DFT results

ZrHf4S5Se5 (Cm) was studied in MACE-MPA-0+D3(BJ) (machine-learned potential) (remark: without LO-TO splitting), where its highest optical phonon frequency at Γ equals 308 1/cm. Within PBEsol, GaPt2SrGe (P4/nmm) (remark: without LO-TO splitting) is found to have a highest optical phonon frequency at Γ of 216 1/cm.